formula  space group  method  birefringence  refractive index  experiment
stibnite (antimony trisulfide)  -  r2SCAN, of the electrons alone, at long wavelengths  0.911  3.272  size of the birefringence = 0.61 (stibnite, single crystal, at 610 nm, difference of two measured principal indices), refractive index = 3.308 (at 1550 nm, crystalline state, ellipsometry)
IrSi3P3  Cm, monoclinic  r2SCAN, of the electrons alone, at long wavelengths  0.207  3.652  -
brannerite-type magnesium metavanadate  -  r2SCAN, of the electrons alone  0.419  2.218  -
tantalum pentafluoride  C2/m, monoclinic  HSE06, of the electrons alone, at long wavelengths  0.006  1.358  -